KNaTl2O2 (Cm, #8)
functional: LDA
volume per atom: 20 Å³/atom

Ga2Al2PAs3 (Fmm2)
functional: r²SCAN+D4
theoretical E_g: 1.7 eV

ScAlSb2S6 (R3m, #160)
functional: DD-r²SCANH
theoretical E_g: 1.7 eV

ZrSn2S3Se3 (P3m1, #156)
functional: HSE06+D3(BJ)
remark: doubtful: it includes the strain energy of another functional's geometry
formation energy per atom: -0.9 eV/atom

Ca3Al2GaSi2NbO14 (C2, #5)
functional: r2SCAN
crystal density: 3.709 g/cm3
average nearest-neighbor distance ⟨d_NN⟩: 1.797 Å
lattice constant a: 13.92 Å
length of lattice vector b: 8.045 Å
c: 4.933 Å
conventional unit cell angle β: 90.38 degrees

CsNaLi2Te2 (P4mm, #99)
functional: HSE06
volume per atom: 33 Å³/atom

CaP2O6 (C2/m)
functional: r2SCAN
average electron effective mass: 0.50 m0

Li6PN (P-3m1, #164), m/n superlattice, m = 2, n = 2
functional: AK13
reciprocal of the direction-averaged inverse hole effective mass: 0.803 m0